Task: estimate the HISS result for a near-interfacial C DB (three back bonds to Si) with added S in a stack of SiO2 on {0001}-oriented 4H-SiC (in the 4H-SiC, 0.9 Å away from interface 2 with SiO2, C face (000-1)) (remark: one site in one model; the site was built around H, so may be tight; a lower structure may be missing; not checked against measurements).
Answer: binding energy (positive if bound) relative to a free S atom (charge -1 before and after) 2.06 eV and binding energy (positive if bound) relative to a free S atom (Fermi level at the CBM of 4H-SiC) 2.06 eV